Computed values

## magnesia (MgO), H_i defect, charge 0, spin 1/2, about Td symmetry, nucleus: Mg with 6 O at 2.06 to 2.11 Å, 3.51 Å from the atom with the most spin, mean of 12 alike
DD-PBE0 on HSE06 geometries results
remark: this charge is never the stable one; the isotropic part lacks core polarization
isotropic ²⁵Mg hyperfine coupling a: -0.48 MHz
axial ²⁵Mg hyperfine coupling b (A∥ = a + 2b): -0.15 MHz